rhombohedral lanthanum aluminum oxide (R-3c), hydrogen in an interstitial position next to a calcium atom occupying a lanthanum lattice site, net charge 0 e; r2SCAN (remark: such values missed their lab check); initial-state O 1s core-level binding-energy shift relative to the perfect crystal (single atom 1.9 Å from the defect center, lower value of the 2 inequivalent sites at that distance): 0.15 eV; initial-state O 1s core-level binding energy shift relative to the pristine crystal for an atom 1.9 Å from the defect center (higher value of 2 inequivalent site types at that distance): 1.69 eV; initial-state O 1s core-level binding energy shift relative to the pristine crystal for an atom 2.3 Å from the defect center: -0.11 eV; initial-state O 1s core-level binding energy shift relative to the pristine crystal for an atom 2.6 Å from the defect center: -0.06 eV; initial-state O 1s core-level binding energy shift relative to the pristine crystal for an atom 2.7 Å from the defect center: -0.14 eV; initial-state O 1s core-level binding energy shift relative to the pristine crystal for an atom 2.8 Å from the defect center: -0.16 eV
PtAl2 (platinum dialuminide) (Fm-3m), fluorite structure, (110)[1-10] shear, other stress components relaxed; r2SCAN; normal strain εn across the shear plane at γ = 1.4%: 0.0 %; normal strain εn across the shear plane at γ = 3.5%: 0.1 %; normal strain εn across the shear plane at γ = 7%: 0.3 %; normal strain εn across the shear plane at γ = 10.5%: 0.6 %
amorphous ternary oxide containing indium and zinc in a mole ratio of 1 to 2, In atom (neighbours O at 2.10, 2.10, 2.12, 2.23 and 2.24 Å; nearest metal Zn at 2.98 Å; 2.97 Å from the defect) at an O vacancy (charge +2; the missing O was bonded to 2 In and 2 Zn; nearest metals Zn at 2.2 Å, Zn at 2.7 Å, In at 2.8 Å, In at 3.0 Å and Zn at 3.1 Å); r2SCAN (remark: not checked against measurements; a learned potential made the glass; without the cell's charged background, about 0.2 eV higher per unit of positive charge; with the core hole its sign may differ); ΔEB(In 1s, initial state) with respect to the pristine-film In average: 0.22 eV; defect-induced initial-state shift in the In 1s binding energy of the same atom: 0.34 eV
Ni substituting for one Mo atom at a depth of 2.4 Å in Si-terminated hexagonal MoSi2(10-11); BEEF-vdW on rescaled rev-vdW-DF2 geometries (remark: the same calculation in rev-vdW-DF2 missed its lab check on pure metals); ΔE_subst with ferromagnetic Ni(s) as source and Mo(s) as sink: 0.96 eV; solute segregation energy (zero at the corresponding site 4.6 Å deep, negative where this site is more stable): -0.71 eV
a single W adatom on Ta(110) with Pt in a quarter of its top layer; transition-state theory on RPBE with r2SCAN+rVV10's prefactor (remark: not checked against measurements; the added element's arrangement is assumed; the prefactor is assumed, and may be tenfold off); single-path rate of place exchange between adatom and surface atom at 25 °C: 1.1e-05 s⁻¹; single-path rate of place exchange between adatom and surface atom at 100 °C: 0.038 s⁻¹; single-path rate of place exchange between adatom and surface atom at 250 °C: 400 s⁻¹; single-path rate of place exchange between adatom and surface atom at 400 °C: 69000 s⁻¹
amorphous ternary oxide containing gallium and zinc in a mole ratio of 5 to 1, Ga atom (with a share of the trapped electrons; neighbours O at 1.86, 1.88 and 1.90 Å; nearest metal Ga at 2.40 Å; 2.78 Å from the defect) at interstitial H (charge -1; as a hydroxyl; nearest metals Ga at 2.5 Å, Ga at 2.8 Å, Ga at 2.8 Å, Ga at 2.8 Å and Zn at 3.2 Å); r2SCAN (remark: a learned potential made the glass; metals trap two of the electrons); change in s-orbital occupation in the atomic sphere relative to the same atom in the defect-free structure: 0.09
Zr(NEtMe)4 adsorbed on bare In0.5Ga0.5As(110), non-dissociative adsorption, θ = 0.51 nm⁻²; r2SCAN+rVV10 (remark: this method missed its lab check; the alloy is an ordered stand-in); adsorption energy (negative if bound): -2.05 eV
Pd2Si (palladium silicide) (P-62m), Mg impurity, Δμi ≤ 0 and vacancy E_f ≥ 0 as the only bounds on the rich limits, no limits from other compounds; optB86b-vdW on r2SCAN geometries (remark: the same calculation in r2SCAN missed its lab check; this route is in doubt); equilibrium activation energy Q for diffusion via Pd vacancies in the Pd-rich limit, measured from its lowest-energy site: 4.69 eV; Q (V_Pd mechanism, equilibrium, Si-rich, from the most stable site): 1.86 eV